* CrMoCl$_{6}$ [Fdd2, #43]: GGA-PBE crystallographic density D$_{x}$ 2.93 g/cm³, E$_{hull}$ (compound itself excluded from the hull) 35 meV atom⁻¹, energy of cohesion 3.41 eV atom⁻¹
* CsMgP [P4/nmm]: r2SCAN+rVV10 atomic volume 28.4 Å^3/atom
* MgFeInTe4 [P3m1]: r²SCAN atomic volume 33.0 Å^3/atom
* LaMgZn$_{2}$ [Fm-3m, #225]: GGA-PBE crystallographic density D$_{x}$ 5.46 g/cm³, E$_{hull}$ (compound itself excluded from the hull) -49 meV atom⁻¹, energy of cohesion 2.32 eV atom⁻¹, DOS at the Fermi level 0.45 per eV per atom
* Li$_{3}$Ni$_{2}$Nb$_{3}$O$_{12}$ [R3, #146]: r²SCAN atomic volume 10.1 Å^3/atom
* WTe2 [R-3m], compare: structure: DFT-LDA V$_{LDA}$ 24.63 Å^3/atom, formation energy in the local density approximation -0.085 eV atom⁻¹; vs observed: WTe2 (Pmn21): formation enthalpy = -38 kJ/mol (single crystal, 298.15 K, fluorine combustion calorimetry)
* EuAu [Pm-3m, #221]: GGA-PBE largest atomic magnetic moment 6.81 μB, magnetisation μ$_{0M}$ 1.59 T, Fermi-level spin polarization magnitude 38 %, magnetic energy difference ΔE = E$_{other}$ − E$_{FM}$ (lowest-energy other order) 3 meV per magnetic atom
* AuPS$_{4}$ [P-1, #2]: GGA-PBE net spin moment 0.00 Bohr magnetons per atom
* NbCoSi [F-43m, #216]: r²SCAN net spin moment 0.00 Bohr magnetons per atom
* Ba$_{2}$CaWH$_{6}$ [Fm-3m, #225]: r²SCAN net spin moment 0.00 Bohr magnetons per atom
* Ni$_{2}$FeOF$_{5}$ [I4$_{1}$md, #109]: r2SCAN+U (remark: the magnetic order is undecided) largest atomic magnetic moment 3.92 μB, magnetisation μ$_{0M}$ 0.00 T, magnetic energy difference ΔE = E$_{other}$ − E$_{FM}$ (lowest-energy other order) -41 meV per magnetic atom
* UPt2GaSi [P4/nmm]: PBEsol, at 300 K with vibrations vibrationally corrected PBEsol equilibrium volume at 300 K 17.44 Å^3/atom